Cu3Sn in P63/mmc, dilute Os solute by DFT-r2SCAN → Cu-site substitutional solution enthalpy of Os 1.20 eV, solution energy of Os on the Cu site at saturation 1.20 eV, volume change per Os atom substituting for Cu 2.7 Å³, Os–vacancy binding energy for Os on the Cu site -0.05 eV